L12 Ni3Ge in Pm-3m, cubic, (311) surface plane, 4.3 Å thick layer by r2SCAN meta-GGA => surface energy 2.04 J/m2
orthorhombic Sr2CuO3 (distrontium copper trioxide) in Immm, orthorhombic by TM => density of states within about 0.4 eV of the Fermi level 0.139 states/eV per atom
FeGe2 in I4/mcm, In substituting for Fe, 1 in 8 by DFT (PBEsol) => density of states within about 0.4 eV of the Fermi level 0.586 states/eV per atom, spin polarisation near the Fermi level -24.08 %, net spin moment of the cell 7.29 μB, largest spin moment on one atom 1.500 μB
Pb3Sn2STe4 in R3m, (11-20) surface, 6.7 Å film by DFT (PBEsol) => surface energy 0.44 J/m2